Calculated properties

r²SCAN+rVV10 predicts that Sr5Bi3O [I4/mcm] has a cell volume per atom of 33.1 Å³/atom.
r2SCAN gives Pt₆MnW [P4/mmm, No. 123] a heat of formation of -0.40 eV atom⁻¹.
r²SCAN+SOC gives TeO₂ (tellurium(IV) oxide) [Fdd2, No. 43] a SOC-corrected r2SCAN band gap of 3.52 eV. Experimentally, TeO2 (amorphous) has an optical gap of 3.44 eV.
r2SCAN predicts that Cu₃MgLa₂ [P-3m1, No. 164] has a volume-normalized absorption cross section of a small nanosphere in water (400–700 nm) of 22 μm²/μm³ and a volume-normalized absorption cross section of a small nanosphere in water (700–1350 nm) of 5.9 μm²/μm³.
r²SCAN+SOC predicts that Zn₂AgCo [P4/mmm, No. 123] has an orbital moment of Co for c-axis magnetisation of 0.062 Bohr magnetons and a mL(Co) with spins along the a direction of 0.065 Bohr magnetons.
r2SCAN gives Ga₃Ag₃Y [P2₁/m, No. 11] a calculated band gap of 0.00 eV.
r²SCAN+rVV10 shifted to the HSE06 gap gives full-Heusler TlNa₂Sb a long-wavelength limit of the optical refractive index n∞ of 5.20, an ε∞ of 27.0, an index of refraction at 589 nm of 2.26, a lowest photon energy with direct absorption coefficient α_dir ≥ 1 μm⁻¹ of 1.00 eV, a calculated offset of the absorption onset above the band gap of 0.21 eV and a lowest photon energy with direct absorption coefficient α_dir ≥ 10 μm⁻¹ of 1.23 eV.
HSE06 gives U₃MnLi₃S₈ [R-3m, No. 166] a calculated direct band gap of 0.67 eV.
r2SCAN gives Zr2GaSi [P21/m] a reflectance at 450 nm of 46 %, a reflectance at 550 nm of 48 %, a reflectance at 633 nm of 47 % and a reflectance at 650 nm of 47 %.
r2SCAN gives PuPa₂Ce₃P₆ [C2/m, No. 12] a heat of formation of -1.62 eV atom⁻¹.
r2SCAN gives FeWTa₂ [P4/mmm, No. 123] an interband contribution to ε2 at 0.5 eV of 53, an interband contribution to ε2 at 0.75 eV of 42, an interband contribution to ε2 at 1 eV of 38, an interband contribution to ε2 at 1.25 eV of 29, an interband contribution to ε2 at 1.5 eV of 23 and an interband contribution to ε2 at 2 eV of 27.
r²SCAN+rVV10 gives SrBaSb₄ [Pm, No. 6] a volume-normalized absorption cross section of a small nanosphere in water (400–700 nm) of 11 μm²/μm³ and a volume-normalized absorption cross section of a small nanosphere in water (700–1350 nm) of 3.4 μm²/μm³.
r²SCAN+SOC gives MnPbNaCl₆ [C2, No. 5] a magnetic anisotropy constant K of 0.26 MJ/m³, a magnetic anisotropy energy (MAE) of 0.38 meV per magnetic atom, an anisotropy field Ba of 3.2 T, a magnetic hardness parameter √(K/(μ₀M_s²)) of 2.85, a theoretical limit of the magnetic energy product (BH)_max of 8 kJ/m³ and a μ₀M_spin of 0.20 T.
r2SCAN predicts that Au₃CuLa₂ [Pmm2, No. 25] has a g(EF) of 0.65 per eV per atom.
r2SCAN predicts that Mn₉Ta₂Hf [R-3m, No. 166] has a cell volume per atom of 14.5 Å³/atom.
r2SCAN predicts that SnPt₂Ge₂ [C2/m, No. 12] has a CIE 1976 lightness of 78, a color coordinate a* of -1, a CIELAB b* of 1 and a chroma (C*ab) of 2.
r²SCAN+rVV10 predicts that La₆GeBi₂Te₃ [C2/m, No. 12] has an elastic constant C44 of 61.2 GPa, an elastic constant C55 of 25.8 GPa, an elastic constant C66 of 21.7 GPa, an elastic constant C15 of 18.3 GPa, an elastic constant C25 of -9.2 GPa and an elastic constant C35 of -6.7 GPa.
r2SCAN gives K₂RbAsO₄ [I-42m, No. 121] an As 4p electron count per atom (filled states) of 1.2, an occupied As 4p band centre relative to the VBM of -3.62 eV, an O 2p electron count per atom (filled states) of 5.1 and an occupied O 2p band centre relative to the VBM of -1.39 eV.
r²SCAN+rVV10 gives C₈H₁₂Ag₂N₄O₆S [C2/c, No. 15] a B/G ratio of 3.02, a vl of 4.08 km s⁻¹, a shear sound velocity of 1.96 km s⁻¹, a mean sound speed of 2.20 km s⁻¹, a θD of 307 K and a κL,min of 0.98 W/m·K.
r²SCAN+SOC predicts that Sc2S3 [C2/c] has a SOC-corrected r2SCAN band gap of 1.33 eV. As measured, Sc2S3 (Fddd) has a band gap of 2.8 eV.
r2SCAN gives Pd8Al2Ge [C2/m] a heat of formation of -0.59 eV atom⁻¹.
r2SCAN gives La5InGa4 [P4/mmm] a first-neighbor distance r(La–Ga) of 3.26 Å and a first-neighbor distance r(La–In) of 3.42 Å.
r2SCAN gives BiBaO₂F [P2₁/m, No. 11] a bulk modulus of 34 GPa.
r2SCAN gives BaAu₂S₄O₁₆ [C2/m, No. 12] a rate of change of the band gap with pressure of 5.9 meV/GPa, a calculated band gap volume deformation potential of -0.06 eV, a calculated slope of the minimum direct gap vs. ln(V/V0) of 0.07 eV and an inverse volume compressibility of 10.7 GPa.
r2SCAN gives Ba₂H₃Cl [P-3m1, No. 164] a first-neighbor distance r(Ba–H) of 2.58 Å, a distance between nearest hydrogen atoms of 2.81 Å and a first-neighbor distance r(Ba–Cl) of 3.33 Å.
r2SCAN predicts that CuCoZr₂ [Amm2, No. 38] has a Zr 4d electron count per atom (filled states) of 3.2, a mean energy of the filled zirconium 4d states measured from the Fermi level of -2.06 eV, a Co 3d electron count per atom (filled states) of 7.8, a mean energy of the filled cobalt 3d states measured from the Fermi level of -2.07 eV, a Cu 3d electron count per atom (filled states) of 9.6 and a mean energy of the filled copper 3d states measured from the Fermi level of -3.86 eV.
r2SCAN predicts that Sn₃ZnNi₄Ca₂ [P-4m2, No. 115] has an unscreened free-electron (Drude) plasma energy of 4.50 eV, a lowest bare plasma energy over all polarisations of 3.75 eV, a lowest plasmon energy ħω_pl of 12.93 eV, a −ε′/ε″ (633 nm) of 0.53, a fraction of incident sunlight absorbed by an opaque specimen of 37 % and a luminous transmittance of a 10 nm thick film of 36 %.
r2SCAN predicts that LuPb3 [Pm-3m] has a Pb 6p electron count per atom (filled states) of 2.4 and a mean energy of the filled lead 6p states measured from the Fermi level of -2.94 eV.
r²SCAN+U gives VTiCrO₆ [P4₂nm, No. 102] an average Bader charge of Cr of 1.94 e, an average Bader charge of Ti of 2.40 e, an average Bader charge of V of 2.41 e and an average Bader charge of O of -1.13 e.
r²SCAN+rVV10 gives SnNa₂Se₃ [P2₁/c, No. 14] an elastic constant C46 of 1.4 GPa.
r²SCAN+rVV10 predicts that C28H20Cl6N4 [P-1] has a first-neighbor distance r(C–H) of 1.08 Å, a first-neighbor distance r(C–N) of 1.28 Å, a distance between nearest carbon atoms of 1.37 Å and a first-neighbor distance r(C–Cl) of 1.77 Å.
r²SCAN+rVV10 predicts that BaIn2ThTe4 [P2/m] has a first-neighbor distance r(Th–Te) of 3.11 Å, a first-neighbor distance r(In–Te) of 3.29 Å and a first-neighbor distance r(Ba–Te) of 3.42 Å.